DFT-HSE06 predicts that Cd$_{5}$OS$_{4}$ (space group I-4) has a computed energy band gap of 1.74 eV.

DFT-r2SCAN gives ScFeSi (space group Pnma) a K$_{0}$ of 111 GPa.

revTPSS predicts that V$_{12}$Ni (space group R-3m) has a formation energy from the elements of 0.07 eV per atom.

r²SCAN+rVV10 predicts that Pr$_{4}$BBr$_{5}$ (space group C2/m) has a Wulff shape elongation of 2.03, a flatness of the equilibrium crystal shape of 1.345, a percentage area of the main crystallographic form in the equilibrium habit of 43 %, a surface energy weighted by Wulff facet area fractions of 0.34 J m-2, a formation energy of a 5 nm nanoparticle of -1.536 eV per atom and an equilibrium crystal shape (ECS) sphericity Ψ of 0.81.

DFT-r2SCAN gives Ba$_{5}$Ga$_{5}$Pb (space group P-6m2) a formation energy from the elements of -0.60 eV per atom.

DFT-PBEsol gives CrGe$_{2}$ (space group P6$_{2}$22) a magnetic moment per atom of 0.00 μB per atom.

DFT-r2SCAN predicts that TaVNi (space group Amm2) has a formation energy from the elements of -0.22 eV per atom.

DFT-r2SCAN predicts that the (01-18) face of Mn$_{5}$Pd$_{10}$In$_{4}$Sb (space group R-3m) has a surface energy of 1.31 J m-2.

DFT-PBEsol gives W$_{24}$Mo$_{7}$Sn (space group Fm-3m) a magnetic moment per atom of 0.00 μB per atom.

r²SCAN+U predicts that the (201) face of Ba$_{3}$Ti$_{4}$O$_{9}$ (space group C2) has an energy of adsorption of NH$_{3}$ at a metal or metalloid ion site of -0.83 eV.

DD-r²SCANH with spin-orbit coupling gives Ba$_{5}$Ta$_{4}$O$_{15}$ (space group P-3m1) an E$_{g}$^dir − E$_{g}$ (DD-r2SCANH) of 0.01 eV.

DFT-PBEsol predicts that the (21-31) surface of SrPd2Pt3 (space group P6/mmm) has a surface energy of 1.71 J m-2.